{"formula": "TaV4Sb4", "sg": "I4/m", "xc": "DFT (r2SCAN)", "remark": "metallic, and in good metals electrons carry most of the heat", "K/G": 1.15, "longitudinal sound velocity [km s⁻¹]": 3.80, "transverse sound velocity [km s⁻¹]": 2.41, "average sound velocity [km s⁻¹]": 2.65, "Debye temperature (ΘD) [K]": 291, "κph,min [W/(m K)]": 0.65}
{"formula": "Ni3Mn", "sg": "Cmmm, no. 65", "xc": "DFT (r2SCAN)", "width of the photon-energy range with hyperbolic dispersion [eV]": 0.00, "avg. Im ε_inter for λ from 800 to 2500 nm": 27}
{"formula": "MgZn3Te4", "sg": "I-42m", "xc": "r²SCAN+rVV10", "bulk modulus B0 [GPa]": 48}
{"formula": "InTeF", "sg": "P21/m", "xc": "r²SCAN+rVV10", "elastic constant C46 [GPa]": 1.1}